BiAg<sub>5</sub>Te<sub>6</sub> (C2/m), neutral bismuth-on-tellurium antisite defect (site 2 of 2), relative to the pure elements, supercell of 36 atoms by DFT-r2SCAN (remark: doubtful: the cells may differ in a second way, such as a distortion that only some of them made, so their differences needn't come from the stated change) => ΔE<sub>f</sub> 0.44 eV
Mo<sub>2</sub>Ti<sub>3</sub>WC<sub>6</sub> (C2/m), neutral carbon vacancy (next to 2 Mo, 3 Ti and 1 W), relative to the pure elements, supercell of 36 atoms by DFT-r2SCAN => ΔE<sub>f</sub> -0.03 eV
Zr2Pt3Si4 (P21/c), neutral Si-on-Pt antisite (7-fold site), 36-atom cell, from the pure elements by DFT-r2SCAN => ΔE<sub>f</sub> 2.26 eV
Zn<sub>5</sub>Pt<sub>6</sub>Zr (C2/m), neutral zinc vacancy (site 1 of 3), relative to the pure elements, supercell of 36 atoms by DFT-r2SCAN (remark: doubtful) => ΔE<sub>f</sub> 1.30 eV
Rh<sub>5</sub>V<sub>3</sub> (Amm2), neutral rhodium vacancy (site 3 of 3), 32-atom cell, Rh-rich growth conditions by DFT-r2SCAN => ΔE<sub>f</sub> 2.82 eV
Ga<sub>2</sub>NAs (R3m), neutral gallium-on-arsenic antisite defect, relative to the pure elements, supercell of 28 atoms by SevenNet-l3i5 (machine-learned potential) => ΔE<sub>f</sub> 1.02 eV
RbFrSb<sub>3</sub> (Fmmm), neutral rubidium vacancy, relative to the pure elements, supercell of 30 atoms by DFT-PBEsol => ΔE<sub>f</sub> 1.99 eV
Al<sub>2</sub>In<sub>4</sub>N<sub>5</sub>As (Cm), neutral aluminum vacancy (4-fold site), relative to the pure elements, supercell of 36 atoms by DFT-PBEsol => ΔE<sub>f</sub> 6.31 eV
CsRbHgSn (Amm2), neutral Cs-on-Rb antisite, 32-atom cell, from the pure elements by DFT-HSE06 (remark: doubtful: it includes the strain energy of another functional's geometry) => ΔE<sub>f</sub> -0.05 eV
Hf2TiNi4Ge4 (Immm), neutral Ti-on-Ni antisite, 33-atom cell, from the pure elements by DFT-PBEsol => ΔE<sub>f</sub> 1.61 eV
WPt6Zn (P4/mmm), neutral Pt vacancy (next to 8 Pt, 2 W and 2 Zn), 32-atom cell, from the pure elements by DFT-PBEsol => ΔE<sub>f</sub> 1.77 eV
Mg2Pb5Se7 (P-1), neutral Se vacancy (site 4 of 4), 28-atom cell, from the pure elements by DFT-r2SCAN => ΔE<sub>f</sub> 2.83 eV
In<sub>4</sub>CuCa (P2<sub>1</sub>/m), neutral indium-on-copper antisite defect, relative to the pure elements, supercell of 24 atoms by DFT-PBEsol => ΔE<sub>f</sub> 0.96 eV
Al<sub>3</sub>AgTi (R3m), neutral aluminum-on-titanium antisite defect, relative to the pure elements, supercell of 35 atoms by SOGGA11 (remark: doubtful: it includes the strain energy of another functional's geometry) => ΔE<sub>f</sub> -0.20 eV
HfBa<sub>2</sub>S<sub>4</sub> (P2<sub>1</sub>/m), neutral sulfur vacancy (site 3 of 3), relative to the pure elements, supercell of 28 atoms by DFT-r2SCAN => ΔE<sub>f</sub> 4.78 eV
LaNi2GeN (C2/c), neutral N vacancy, 30-atom cell, from the pure elements by GAM (remark: doubtful: it includes the strain energy of another functional's geometry) => ΔE<sub>f</sub> 0.30 eV
Ag<sub>2</sub>PtRhBa<sub>8</sub> (P2/m), neutral rhodium-on-silver antisite defect, relative to the pure elements, supercell of 24 atoms by DFT-HSE06 (remark: doubtful: it includes the strain energy of another functional's geometry) => ΔE<sub>f</sub> -0.24 eV
Al<sub>4</sub>Ga<sub>4</sub>N<sub>7</sub>As (Cm), neutral gallium vacancy (site 1 of 4), relative to the pure elements, supercell of 32 atoms by SevenNet-l3i5 (machine-learned potential) => ΔE<sub>f</sub> -0.27 eV
Pt<sub>3</sub>YP (Pm), neutral yttrium self-interstitial, relative to the pure elements, supercell of 30 atoms by DFT-PBEsol => ΔE<sub>f</sub> 1.18 eV
MoCuO<sub>4</sub> (Cmcm), neutral molybdenum vacancy, relative to the pure elements, supercell of 36 atoms by DFT-HSE06 (remark: doubtful: the run may have ended in a false, metastable or unconverged electronic or spin state) => ΔE<sub>f</sub> 10.37 eV
Zr3Ti2Pt3 (P63/mcm), neutral Ti interstitial, 32-atom cell, from the pure elements by DFT-r2SCAN => ΔE<sub>f</sub> 2.62 eV
La3ScO6 (Amm2), neutral La vacancy (site 2 of 2), 30-atom cell, from the pure elements by r2SCAN+D3(BJ)-ATM => ΔE<sub>f</sub> 13.81 eV
Bi<sub>2</sub>Pb<sub>2</sub>S<sub>3</sub>Po<sub>2</sub> (P-3m1), neutral hydrogen in an interstitial position, relative to the pure elements, supercell of 36 atoms by rVV10 (remark: doubtful: the cell's symmetry or starting geometry may have kept it from a lower structure) => ΔE<sub>f</sub> 1.95 eV
Cr<sub>3</sub>V (P4/mmm), neutral chromium vacancy (next to 8 Cr), 32-atom cell, Cr-rich growth conditions by DFT (LDA) (remark: doubtful: it includes the strain energy of another functional's geometry) => ΔE<sub>f</sub> 4.20 eV
AlFeCrHf (F-43m), neutral hafnium vacancy, relative to the pure elements, supercell of 32 atoms by DFT-PBEsol => ΔE<sub>f</sub> 1.79 eV
SrRaBr<sub>4</sub> (R-3m), neutral radium vacancy, relative to the pure elements, supercell of 24 atoms by MS0 (remark: doubtful: it includes the strain energy of another functional's geometry) => ΔE<sub>f</sub> 9.48 eV
GaSc<sub>3</sub>O (Pm-3m), neutral gallium-on-scandium antisite defect, relative to the pure elements, supercell of 40 atoms by DFT-PBEsol => ΔE<sub>f</sub> 2.11 eV
NbAlCN (P3m1), neutral niobium vacancy (next to 4 C), relative to the pure elements, supercell of 36 atoms by PET-OMat-S (machine-learned potential) => ΔE<sub>f</sub> 5.70 eV
In4N3P (P3m1), neutral In vacancy (site 4 of 4), 32-atom cell, from the pure elements by DFT-r2SCAN => ΔE<sub>f</sub> 5.00 eV
Co<sub>4</sub>IrTa (F-43m), neutral cobalt vacancy, relative to the pure elements, supercell of 24 atoms by DFT-PBEsol => ΔE<sub>f</sub> 1.18 eV
BeHg6Te7 (R3), neutral Te vacancy (site 3 of 3), 28-atom cell, from the pure elements by r2SCAN+SOC (remark: doubtful: it includes the strain energy of another functional's geometry) => ΔE<sub>f</sub> 1.50 eV
LaAuS2 (Pc), neutral S vacancy (next to 2 Au), 32-atom cell, from the pure elements by r2SCAN+D4 => ΔE<sub>f</sub> 2.42 eV